First-principles data

Formula & Symmetry & System & Theory & Remark & Result \\
\hline
monoclinic Rb₂CaThO₄ & P2/m & +3.6% biaxial strain in the (010) plane, other dimensions held & r2SCAN+D4+SOC & - & energy relative to the unstrained cell 22.35 meV/atom; mean in-plane stress, positive in tension 4.986 GPa \\
monoclinic Pb₂Cd₂S₃Te & Pm & +4.5% uniaxial strain along [010] & PBEsol & - & energy relative to the unstrained cell 5.999 meV/atom; uniaxial stress, positive in tension 1.433 GPa \\
tetragonal Mg₄SeTe₃ & I-42m & -1.6% biaxial strain in the (001) plane & PBEsol & - & energy relative to the unstrained cell 1.854 meV/atom; mean in-plane stress, positive in tension -0.595 GPa \\
cubic Ta₃Sn & Pm-3n & -0.5% uniaxial strain along [111] & PBEsol & doubtful: a reported test of magnetic order or of stability may not show what is said of it & energy relative to the unstrained cell -0.336 meV/atom; uniaxial stress, positive in tension 0.732 GPa \\